formula  symmetry  system  theory  remark  result  experimental value
C49 zirconium disilicide  -  (110) facet, 7.1 Å thin film  DFT-r2SCAN  -  density of states within about 0.2 eV of the Fermi level 0.353 states/eV per atom  -
MgYAg  P31m  neutral Mg vacancy, 27-atom cell  DFT-PBEsol  -  density of states within about 0.4 eV of the Fermi level 0.865 states/eV per atom  -
Bi2Te2Se  -  2D slab  DFT-PBE  -  computed band gap 0.87 eV  -
InAl5P3As3  Cm  -  PET-OMat-S (machine-learned potential)  -  volume 23.0 Å³ per atom  -
TiHfSe2Te2  Pm  2D slab, 1L  r²SCAN+D3(BJ)  -  formation energy -1.07 eV per atom  -
zinc blende gallium(III) antimonide  F-43m  (110) facet, 8.6 Å thin film  DFT-HSE06  -  electron affinity 3.72 eV  electron affinity 4.06 eV (single crystal, (110) face, photoelectric threshold minus gap)
TiZr2Se6  -  neutral Ti vacancy in a sheet, 36-site supercell  DFT (LDA)  doubtful: the moment doesn't fit the electron count, so bands are partly filled on this k-mesh  computed widest gap near the Fermi level 0.202 eV; computed gap between filled and empty levels 0.000 eV  -
Hf4TeS7  -  sheet  revPBE  doubtful: it includes the strain energy of another functional's geometry  energy of mixing from HfS2 and HfTe2 as such sheets 3.899 meV/atom  -